Computed values

N substituting for O (site 1 of 2) in Y4AsO4Cl (space group P2/m) (25% N) was studied in HSE, where its calculated HOMO-LUMO energy gap ΔEHL equals 0.000 eV.